DFT results

* K₂GaTiCl₆ (space group P1̄): hybrid DFT (HSE06) calculated electronic band gap 2.74 eV